| formula | case | theory | remark | result |
|---|---|---|---|---|
| N occupying the oxygen site in a-In₂O₃ | at the oxygen site with four indium nearest neighbours at 2.09, 2.14, 2.21 and 2.27 Å prior to defect formation | HSE06 (relaxed in HSE06) | a learned potential made the glass; not checked against measurements, and a related check on crystals missed; the RPA puts such levels lower in energy; one site in one model | (1+/1-) level's depth below the conduction band minimum 0.35 eV |
| substitutional N on the O site in amorphous Ga-Zn-O (Ga:Zn = 2:1) | at the oxygen site bound to gallium at 1.85 and 2.03 Å and to zinc at 2.12 and 2.15 Å prior to defect formation | HSE06 (relaxed in HSE06) | a learned potential made the glass; not checked against measurements, and a related check on crystals missed; the RPA puts such levels lower in energy; one site in one model; includes a lasting rearrangement of the glass | (1+/1-) level's depth below the conduction band minimum 1.26 eV |
| N on O's site in amorphous InGaZnO4 (cooled at 270 K/ps) | at an O site originally bonded to Ga at 1.90 Å, Zn at 1.98 Å, Zn at 2.05 Å, In at 2.19 Å | HSE06 (relaxed in HSE06) | a learned potential made the glass; not checked against measurements, and a related check on crystals missed; the RPA puts such levels lower in energy; one site in one model | (1+/1-) level's depth below the conduction band minimum 0.85 eV |
| interstitial O₂ in amorphous InGaZnO_x (In:Ga:Zn = 1:1:4) | adjacent to a void, where the charge 0 state is a triplet O₂ molecule with no metal bound to either O | r²SCAN | a learned potential made the glass; not checked against measurements, and a related check on crystals missed; one site in one model; in a larger cell the conduction band may take its electrons | (0/2-) level's depth below the conduction band minimum 0.31 eV; (1-/2-) level's depth below the conduction band minimum 0.08 eV |
| O_i in a-Ga-Zn-O (Ga:Zn = 5:1) | at a site where it rests at charge 0 as a peroxide ion, with O bonded to Ga at 1.82 Å, and O bonded to Zn at 1.92 Å, Ga at 1.92 Å | HSE06 (relaxed in HSE06) | a learned potential made the glass; not checked against measurements, and a related check on crystals missed; the RPA puts such levels lower in energy; one site in one model | (0/2-) level's depth below the conduction band minimum 1.76 eV |
| F_O defect in a-In-Ga-Zn-O with a cation ratio of In:Ga:Zn = 1:3:2 | at the oxygen position bound to gallium at 1.86, 1.87 and 2.19 Å and to indium at 2.30 Å before defect formation | DD-PBE0 | a learned potential made the glass; not checked against measurements; one site in one model; the ion has left its site, so it's more like an interstitial near a neutral vacancy | (1+/1-) level's depth below the conduction band minimum 0.29 eV |
| F_O defect in a-In-Ga-Zn-O with a cation ratio of In:Ga:Zn = 1:2:1 | O site, pre-defect nearest-neighbor distances 1.84 Å (Ga), 1.93 Å (Ga), 2.10 Å (In), 2.30 Å (Zn) | DD-PBE0 | a learned potential made the glass; not checked against measurements; one site in one model | (1+/1-) level's depth below the conduction band minimum 0.13 eV |
| interstitial O in amorphous In-Ga-Zn oxide (In:Ga:Zn = 10:1:1) | at a site where it rests at charge 0 as a peroxide ion, with O bonded to Ga at 1.87 Å, In at 2.24 Å, and O bonded to In at 2.21 Å, In at 2.30 Å | HSE06 (relaxed in HSE06) | a learned potential made the glass; not checked against measurements, and a related check on crystals missed; the RPA puts such levels lower in energy; one site in one model | (0/2-) level's depth below the conduction band minimum 0.34 eV |